Within DFT-r2SCAN, a Sr atom occupying a La lattice site (SrLa) in intermetallic LaYIn₆ [P4/mmm] (substitution level 1/4) is found to have an a-axis lattice constant of 4.702 angstrom, a unit cell dimension c of 9.383 angstrom, an avg. dopant–NN distance (12 neighbors) of 3.355 angstrom and a per-atom volume change ΔV/V0 of 0.306 %. Within DFT-r2SCAN, a Mn atom occupying a Ti lattice site (MnTi) in titanium zinc nitride (Ti₃Zn₃N) [Fd-3m] (substitution level 1/12) is found to have an a-axis lattice constant of 11.38 angstrom, an avg. dopant–NN distance (2 neighbors) of 2.064 angstrom and a per-atom volume change ΔV/V0 of -0.591 %. An Ag atom occupying a Rh lattice site (AgRh) in intermetallic La₅Rh₂Au [Fmmm] (substitution level 1/8) was studied in DFT-PBEsol, where its a-axis lattice constant equals 11.00 angstrom, its b lattice parameter equals 11.40 angstrom, its unit cell dimension c equals 13.55 angstrom, its avg. dopant–NN distance (9 neighbors) equals 3.140 angstrom and its per-atom volume change ΔV/V0 equals 0.599 %. A Zn atom occupying a Cu lattice site (ZnCu) in intermetallic Rh₂Cu [P-3m1] (substitution level 1/9) was studied in DFT-r2SCAN, where its a-axis lattice constant equals 2.667 angstrom, its unit cell dimension c equals 6.426 angstrom, its avg. dopant–NN distance (12 neighbors) equals 2.656 angstrom and its per-atom volume change ΔV/V0 equals 0.385 %. Within DFT-r2SCAN, strontium platinum copper silicide (SrPt₂CuSi₂) [P-3m1] is found to have an a-axis lattice constant of 4.159 angstrom, a unit cell dimension c of 7.271 angstrom, a D_calc of 9.110 g cm⁻³, a mean nearest-neighbor separation of 2.614 angstrom and a shortest nearest-neighbor distance of 2.401 angstrom. C substituting for N in HfZrN2 [P-6m2] (5.56% C) was studied in DFT-r2SCAN, where its a-axis lattice constant equals 3.169 angstrom, its unit cell dimension c equals 5.465 angstrom, its avg. dopant–NN distance (6 neighbors) equals 2.275 angstrom and its per-atom volume change ΔV/V0 equals 0.447 %. N substituting for C (next to 6 Ti) in ZrTi3C2 [P-3m1] (1 in 12) was studied in DFT-r2SCAN, where its a-axis lattice constant equals 6.230 angstrom, its unit cell dimension c equals 5.084 angstrom, its avg. dopant–NN distance (6 neighbors) equals 2.115 angstrom and its per-atom volume change ΔV/V0 equals -0.640 %. intermetallic PtSn₂ [P2₁/c] was studied in DFT-r2SCAN, where its a-axis lattice constant equals 6.918 angstrom, its b lattice parameter equals 6.610 angstrom, its unit cell dimension c equals 6.905 angstrom, its D_calc equals 10.28 g cm⁻³, its mean nearest-neighbor separation equals 2.671 angstrom and its cell angle beta (conventional cell) equals 117.8 °. Within DFT-r2SCAN, a Ti atom occupying a Nb lattice site (TiNb) (site 2 of 2) in intermetallic NbIr [Pmma] (substitution level 1/12) is found to have an a-axis lattice constant of 13.70 angstrom, a b lattice parameter of 2.866 angstrom, a unit cell dimension c of 4.831 angstrom, an avg. dopant–NN distance (12 neighbors) of 2.811 angstrom and a per-atom volume change ΔV/V0 of -0.376 %. A Se atom occupying a P lattice site (SeP) (6-fold site) in potassium zinc phosphide (KZn₄P₃) [R-3m] (substitution level 1/12) was studied in DFT-r2SCAN, where its a-axis lattice constant equals 4.047 angstrom, its unit cell dimension c equals 34.30 angstrom, its avg. dopant–NN distance (6 neighbors) equals 2.709 angstrom and its per-atom volume change ΔV/V0 equals 1.790 %. Within DFT-r2SCAN, Ga₃NPAs [Cm] is found to have an a-axis lattice constant of 12.24 angstrom, a b lattice parameter of 3.683 angstrom and a unit cell dimension c of 10.32 angstrom. Mg2Cd3SSe4 [Imm2] was studied in DFT-r2SCAN, where its a-axis lattice constant equals 4.251 angstrom, its b lattice parameter equals 21.21 angstrom and its unit cell dimension c equals 6.007 angstrom.